Calculated properties

With HSE06 on r2SCAN+rVV10 geometries, we obtain for zinc- and hafnium-codoped wurtzite AlN, with 16.7% and 16.7% of cation sites occupied, respectively ((0001) film biaxially strained by +3%, one Al32Zn8Hf8N48 SQS, P reversal in 48 f.u., lowest path found, path unconstrained) (remark: not checked against measurements) a switching barrier of 56.3 meV per formula unit.
With HSE06, we obtain for interstitial O near the interfaces of HfO2 over SiO2 on Si(110) (1.1 Å into the amorphous HfO2 from interface 3, the second interface of SiO2 with HfO2, bonded to 3 Hf + 1 O at charge 0, bonded to 2 Hf at charge -2) (remark: one site in one model) a net spin moment (charge state 0) of 0.00 μB, a length of the O atom's shortest bond, to O (charge state 0) of 1.480 Å and an intrinsic atomic orbital (IAO) charge of the O atom (charge state 0) of -0.40 e.
With r2SCAN+rVV10, we obtain for interstitial Mo in orthorhombic Sb2Se3 [Pnma] (remark: the spin is unsure; a lower state may be missing) a unpaired electrons (charge -4) of 0.0, a local moment on the Mo atom (charge +5, in its PAW sphere) of 1.01 μB, a local moment on the Mo atom (charge +4, in its PAW sphere) of 1.67 μB, a local moment on the Mo atom (charge +3, in its PAW sphere) of 2.27 μB, a local moment on the Mo atom (charge -2, in its PAW sphere) of 1.47 μB and a local moment on the Mo atom (charge -3, in its PAW sphere) of 0.78 μB.
With r²SCAN, we obtain for an O atom (bonded to 4 In; 2.46 Å from the defect) at an O vacancy with one H 3.8 Å away (charge -1; as H on metal; the missing O was bonded to 3 In and 1 Zn; the metals nearest to the vacant site are Zn at 1.8 Å, In at 1.8 Å, In at 2.2 Å, Zn at 2.9 Å and In at 3.2 Å) in amorphous ternary oxide containing indium and zinc in a mole ratio of 2 to 1 (remark: not checked against measurements; a learned potential made the glass; it may ionize in a larger cell; metals trap two of the electrons, and in HSE06 such forms are almost never as stable as charge +1; without the cell's charged background, about 0.2 eV higher per unit of positive charge; with the core hole its sign may differ) an initial-state O 1s binding-energy shift (relative to its element's mean in the defect-free film) of 0.04 eV and an initial-state O 1s binding-energy shift (relative to the same atom without the defect) of -0.11 eV.
With HSE06, we obtain for a defect pair of a tantalum-on-hafnium substitution and a magnesium-on-hafnium substitution in ordered Hf0.5Zr0.5O2 [Pc] (polar orthorhombic phase, Hf and Zr in alternate (001) planes, charge 0, spin 1/2, about C1 symmetry, nucleus: Zr with 7 O at 2.02 to 2.28 Å, 2.28 Å from the atom with the most spin) a quadrupole coupling eQVzz/h of ⁹¹Zr of -35.8 MHz, a field-gradient asymmetry η of 0.25, a net spin on the atom (in its Voronoi cell) of -0.010 electrons, a net s spin on the atom (in its PAW sphere) of -0.002 electrons and a net d spin on the atom (in its PAW sphere) of -0.008 electrons.
With LAK on r2SCAN geometries, we obtain for an O atom (bonded to 2 In and 2 Zn; 3.25 Å from the defect) at an O vacancy (charge +2; the missing O was bonded to 1 In and 3 Zn; nearest metals Zn at 2.2 Å, Zn at 2.4 Å, Zn at 2.4 Å, In at 2.6 Å and Zn at 3.1 Å) in amorphous ternary oxide containing indium and zinc in a mole ratio of 1 to 3 (remark: such values missed their lab check; a learned potential made the glass) a quadrupole coupling C_Q of ¹⁷O of -2.64 MHz.
Calculations on the band of the symmetric Ni-Mo stretch of Mo bonded to Cl, three Ni and two O (mixed with the motion of the slab's own bonds; one mode per cell) at the reacting site after the step MoO2Cl2 → MoO2Cl* + Cl* on bare Ni(111) surface (supercell cross-section 0.8 nm²) with rev-vdW-DF2 (remark: such values missed their lab check in r2SCAN+rVV10; the product may have lower forms) yield a harmonic wavenumber of 297 cm-1.
With r²SCAN, we obtain for iridium monosilicide [Pnma] (MnP structure with b < a < c, sheared on the (001) plane in the [010] direction, remaining stresses relaxed to zero) a strain energy (at 14% shear strain) of 112.0 meV/atom and a strain energy (at 17.5% shear strain) of 157.2 meV/atom.
With HSE06 on r2SCAN geometries, we obtain for an O atom (neighbours Zn at 1.89 Å (which has 4 O), In at 2.02 Å (4 O), In at 2.11 Å (5 O); 3.56 Å from the defect) at an O vacancy holding one H (charge +1; as H on metal; the missing O was bonded to 1 In, 2 Ga and 1 Zn; nearest metals Ga at 1.8 Å, In at 2.0 Å, Ga at 2.6 Å, Zn at 3.1 Å and Ga at 3.2 Å) in a-In–Ga–Zn–O with cation ratio In:Ga:Zn = 3:2:1 (remark: such values missed their lab check; a learned potential made the glass) a quadrupole coupling C_Q of ¹⁷O of 4.47 MHz and a field-gradient asymmetry η of 0.73.
With r2SCAN+rVV10//rev-vdW-DF2, we obtain for the surface reaction Al(CH3)3* → Al(CH3)2* + CH3* on the (211) facet of Rh precovered with 1.7 acac nm⁻² (1.78 nm² cell, acac: acetylacetonate) (remark: the same calculation in rev-vdW-DF2 missed its lab check on clean surfaces' barriers; any barrier to entering the layer is left out; only an estimate, as no saddle converged; the slab's lower magnetic state isn't used) an energy of the transition state relative to the gas-phase reactant of -2.59 eV.
With RPBE//rev-vdW-DF2, we obtain for the reaction Ti(N(CH3)2)3(Cp)* → Ti(cyclo[CCHCHCHCH])(N(CH3)2)3* + H* on Si-terminated C54-TiSi2(111) precovered with 8.8 Si per nm² (cell cross-section 1.82 nm^2) (remark: the search may have missed a lower arrangement of the layer; the barrier may be too low, as DFT didn't follow the whole path; the reactant is unbound in this method, so this means little) an activation barrier from the adsorbed reactant of 1.46 eV.
With HSE06 on r2SCAN geometries, we obtain for P63mc 4H-SiC with 6.25% Cd occupancy of the Si sublattice (3.0×10²¹ cm⁻³) (neutral dopants periodically arranged on hexagonal sites (4 C neighbors, symmetry 3m), undoped lattice constants from r2SCAN, SOC omitted) (remark: not checked against measurements; another form is close in energy, and other methods may prefer it; the conduction band edge is ill-defined) a shift on doping of the lowest level into which the conduction band edge splits (minority spin) of -0.007 eV, a spectral weight of the lowest level into which the conduction band edge splits (minority spin) of 21 %, a shift on doping of the second-lowest level into which the conduction band edge splits (minority spin) of 0.190 eV, a spectral weight of the second-lowest level into which the conduction band edge splits (minority spin) of 24 %, a shift on doping of the third-lowest level into which the conduction band edge splits (minority spin) of 0.559 eV and a spectral weight of the third-lowest level into which the conduction band edge splits (minority spin) of 33 %.
With r2SCAN with semicore states, we obtain for an O atom (bonded to 2 Ga and 1 Zn at 1.85 to 2.06 Å) in a-In–Ga–Zn–O with cation ratio In:Ga:Zn = 1:1:2 (melt-quench model no. 7, without defects) (remark: such values missed their lab check; a learned potential made the glass) a quadrupole coupling C_Q of ¹⁷O of 4.39 MHz.
Calculations on magnesium- and tantalum-codoped wurtzite GaN, with 8.33% and 4.17% of cation sites occupied, respectively (stress-free, single Ga42Mg4Ta2N48 special quasirandom structure, collective polarization reversal through the hexagonal-BN-like intermediate) with LDA (remark: not checked against measurements) yield a switching barrier of 384.1 meV per formula unit, an energy of the reversed state relative to the start, with the dopants left in place of 3.3 meV per formula unit and a spontaneous polarization (half the charge switched along c) of 133.1 μC/cm².
Calculations on a Mo atom (bonded to 2 O and 2 Cl, and to Ge of the surface) of intact adsorbed MoO2Cl2 on clean Si0.5Ge0.5(100)-p(2×2) with buckled dimers (coverage 0.82 × 10¹⁴ cm⁻²) with PBEsol ΔSCF on r2SCAN+rVV10 geometries (remark: not checked against measurements; one random arrangement of the alloy; at best metastable, as a reacted form is lower; less sure, as electrons probably drifted into a level that the hole pulls down; less sure for a transition metal in a compound) yield a core-level Mo 3d5/2 binding-energy shift (relative to Mo bonded to 2 O and 2 Cl in gaseous MoO2Cl2) of -4.12 eV.
Calculations on the reaction La-O + HBr → La-Br + H-O of one molecule with one La-O bond in amorphous phase of LaAlO3 (for one 2.43 Å La–O linkage taken as typical, its attacked La having 8 bonds to O and its outgoing O bridging 4 La at 103°, 105° and 110° to the linkage) with r2SCAN on r2SCAN+rVV10 geometries (remark: the same calculation in r2SCAN+rVV10 missed its lab check on reaction energies; a learned potential made the glass; other bonds change too; the search is unsure in glasses with a metal; the molecule falls apart with no barrier; the attacked bond doesn't fully break; includes a lasting rearrangement of the glass) yield a reaction energy (from the free gas and the empty glass, negative if favourable) of 0.81 eV.